r2SCAN+rVV10 run on H-Ge(111) surface with each top Ge atom singly terminated, etch step (*Ge)3GeH + HF(g) + H2O(g) → (*Ge)3GeF + H2(g) + H2O(g) (HF replacing H, with H2O as the proton's relay), periodic slab with a lateral area of 1.25 nm² (remark: its k-points omit Γ, so the gap may be too wide) finished: vacuum-aligned HOMO level of the starting slab = -4.69 eV, lowest unoccupied orbital energy of the initial slab on the absolute vacuum scale = -3.21 eV, vacuum-referenced energy of the slab's highest occupied state after reaction and desorption of any volatile product = -4.99 eV
HSE06//r2SCAN+rVV10 run on hydroxylated α-quartz SiO₂(0001) (9.7 geminal silanols/nm²) after adsorption of 0.7 HF/nm², lateral cell area of 1.44 nm² finished: E_HOMO of the slab (vs. vacuum level) = -9.00 eV, LUMO level of the slab relative to vacuum = -1.40 eV
HSE06-D3(BJ)//r2SCAN+rVV10 run on (100) crystal plane of beta-phase ZrF₄, as a surface, lateral cell area of 1.54 nm² finished: E_HOMO of the slab (vs. vacuum level) = -11.98 eV, LUMO level of the slab relative to vacuum = -4.92 eV
r2SCAN+rVV10 run on amorphous HfO2 with 6.7 OH per nm², full inhibitor layer of 1,2-ethanedithiol (bound by ethanedithiol + OH* → C2H5S2* + H2O), 1.19 nm² cell, 3.3 molecules per nm² (remark: one patch of a glass that a learned potential made; the full layer is unfavourable at 200 °C and 100 Pa) finished: absolute energy of the slab's highest occupied level (vs. vacuum) = -5.27 eV, slab CBM vs. vacuum = -1.70 eV
HSE06//r2SCAN+rVV10 run on MoS₂ (monolayer) after 1:2 replacement of sulfur by oxygen (8.6 S nm⁻² replaced), lateral cell area of 1.40 nm² (remark: a rebuilt layer, which a real surface needn't reach) finished: E_HOMO of the slab (vs. vacuum level) = -7.71 eV, LUMO level of the slab relative to vacuum = -6.53 eV
r2SCAN+rVV10 run on bare surface of noncrystalline InGaZnO₄, etch step COF2(g) → COF (on 1 Ga and 1 O) + F (on 2 Zn) (COF2 breaking its C-F bond), periodic slab with a lateral area of 1.16 nm² (remark: one patch of a glass that a learned potential made) finished: vacuum-aligned HOMO level of the starting slab = -7.24 eV, lowest unoccupied orbital energy of the initial slab on the absolute vacuum scale = -5.32 eV, dipole change Δμ per cell along the outward surface normal (adsorbed-product state minus starting surface) = -0.06 e Å
r2SCAN+rVV10 run on H-terminated 4H-SiC(0001) (one H per surface Si atom), etch step (*C)3SiH + H2O(g) → (*C)3Si(OH) + H2(g) (H2O replacing H), periodic slab with a lateral area of 0.98 nm² (remark: on the hexagonally stacked one of this polytype's two terraces) finished: vacuum-aligned HOMO level of the starting slab = -6.13 eV, lowest unoccupied orbital energy of the initial slab on the absolute vacuum scale = -3.29 eV, out-of-plane dipole change per cell at the transition state (relative to the surface before reaction, positive outwards) = 0.22 e Å
r2SCAN+rVV10 run on Si(100)-(2×1), with one F on each dimer atom, etch step (*Si)2(*SiF)Si• + CF3I(g) → (*Si)2(*SiF)SiI + CF3(g) (the dangling bond taking I from CF3I), 1.18 nm² cell (remark: its k-points omit Γ, so the gap may be too wide) finished: vacuum-aligned HOMO level of the starting slab = -6.46 eV, lowest unoccupied orbital energy of the initial slab on the absolute vacuum scale = -5.38 eV, vacuum-referenced energy of the slab's highest occupied state after reaction and desorption of any volatile product = -6.53 eV, E_LUMO of the reacted slab (E_vac = 0, any gas product removed) = -5.09 eV
r2SCAN+rVV10 run on hydroxylated anatase TiO₂(001) with 4.7 × 10¹⁴ terminal OH cm⁻² and 4.7 × 10¹⁴ adsorbed HF cm⁻², lateral cell area of 1.28 nm² (remark: a rebuilt layer, which a real surface needn't reach) finished: E_HOMO of the slab (vs. vacuum level) = -7.46 eV, LUMO level of the slab relative to vacuum = -4.76 eV
r2SCAN+rVV10 run on amorphous Al₂O₃ with 7.2×10¹⁴ OH/cm², full inhibitor layer of ethanol (bound by EtOH + OH* → C2H5O* + H2O), 5.4 molecules per nm² in a 1.11 nm² surface cell (remark: one patch of a glass that a learned potential made; the slab has a lower form) finished: absolute energy of the slab's highest occupied level (vs. vacuum) = -5.67 eV, slab CBM vs. vacuum = -1.81 eV
HSE06//r2SCAN+rVV10 run on clean (1̄11) facet of m-ZrO₂, lateral cell area of 1.33 nm² finished: E_HOMO of the slab (vs. vacuum level) = -7.54 eV, LUMO level of the slab relative to vacuum = -2.34 eV
r2SCAN+rVV10 run on NH₂/NH-terminated amorphous Si₃N₄ (4.3 NH₂/nm², 4.3 NH/nm²), inhibitor layer of trimethoxy(phenyl)silane (bound by SiPh(OMe)3 + H* → SiC8H11O2* + CH4O), 0.9 molecules per nm² in a 1.16 nm² surface cell (remark: one patch of a glass that a learned potential made; the slab has a lower form; this layer may not form) finished: absolute energy of the slab's highest occupied level (vs. vacuum) = -4.60 eV, slab CBM vs. vacuum = -1.29 eV
r2SCAN+rVV10 run on 4H-SiC(0001) covered by adsorbed hydrogen, neutral As atom on Si's site, periodic cell with a 0.98 nm² cross section (remark: its k-points omit Γ, so the gap may be too wide) finished: highest occupied level of the slab (with As in the top atomic layer, without that site's H, relative to vacuum) = -6.22 eV, lowest unoccupied level of the slab (with As in the top atomic layer, without that site's H, relative to vacuum) = -3.15 eV
r2SCAN+rVV10 run on fluorine-modified bixbyite In₂O₃(111) with bridging fluorine at an areal density of 3.4 atoms/nm², etch step HF(g) → F (on 1 In) + H (on 1 O) (HF splitting its H-F bond, starting over In and O), periodic slab with a lateral area of 1.78 nm² finished: vacuum-aligned HOMO level of the starting slab = -7.26 eV, lowest unoccupied orbital energy of the initial slab on the absolute vacuum scale = -5.52 eV, dipole change Δμ per cell along the outward surface normal (adsorbed-product state minus starting surface) = -0.21 e Å
r2SCAN+rVV10 run on hexagonal La₂O₃(0001) with no adsorbed species, lateral cell area of 1.20 nm² finished: E_HOMO of the slab (vs. vacuum level) = -5.74 eV, LUMO level of the slab relative to vacuum = -1.29 eV
r2SCAN+rVV10 run on H-terminated Si₀.₅Ge₀.₅(100)-(2×1) with one H per dimer atom, etch step (*Ge)2(*GeH)Si(OH) + H2O(g) → (*Ge)2Si(OH)2 + *GeH2 (H2O breaking the Si-Ge dimer bond), reacting Si: initial d(Si-O) = 1.66 Å, d(Si-Ge) = 2.39, 2.39, 2.46 Å, 2.46 Å bond broken, 1.22 nm² supercell (remark: its k-points omit Γ, so the gap may be too wide; one random arrangement of the alloy) finished: vacuum-aligned HOMO level of the starting slab = -4.91 eV, lowest unoccupied orbital energy of the initial slab on the absolute vacuum scale = -3.27 eV
r2SCAN+rVV10 run on clean Si(001)-2×1, with its top layer of Ge, reaction Pb (adatom) + Ge (top layer) → Pb (top layer) + Ge (adatom) (incorporation of an adatom), periodic cell with a 2.36 nm² cross section (remark: its k-points omit Γ, so the gap may be too wide) finished: highest occupied level of the slab (with Pb as an adatom, relative to vacuum) = -4.98 eV, lowest unoccupied level of the slab (with Pb as an adatom, relative to vacuum) = -4.31 eV, highest occupied level of the slab (with Pb in the top layer, and the Ge atom that it displaced as an adatom nearby, relative to vacuum) = -5.07 eV, lowest unoccupied level of the slab (with Pb in the top layer, and the Ge atom that it displaced as an adatom nearby, relative to vacuum) = -4.37 eV
r2SCAN+rVV10 run on AlN(112̄0) (clean surface), neutral Y atom on Al's site, periodic cell with a 1.07 nm² cross section (remark: its k-points omit Γ, so the gap may be too wide) finished: highest occupied level of the slab (with Y in the third atomic layer, relative to vacuum) = -5.97 eV, lowest unoccupied level of the slab (with Y in the third atomic layer, relative to vacuum) = -2.04 eV, highest occupied level of the slab (with Y in the fourth atomic layer, relative to vacuum) = -5.97 eV, lowest unoccupied level of the slab (with Y in the fourth atomic layer, relative to vacuum) = -2.11 eV